DFT results

formula	case	theory	remark	log10 of the uptake rate on H-terminated Si over that on SiO2 (150 °C)	log10 of the uptake rate on H-terminated Si over that on SiO2 (250 °C)	log10 of the uptake rate on H-terminated Si over that on SiO2 (350 °C)
Si(100)-(2×1), with one H on each dimer atom versus amorphous SiO2 with 4.1 OH per nm²	initial uptake of dimethylbis(methylcyclopentadienyl)hafnium with no inhibitor, precursor at 10 Pa	transition-state theory on rev-vdW-DF2//r2SCAN+rVV10 (no better than guessing on published processes)	this method missed its lab check on sticking probabilities; first steps on ideal surfaces, not a film's selectivity; one patch of a glass that a learned potential made; the slab has a lower form; this approach missed its lab check on selectivity	-10.4	-8.3	-6.9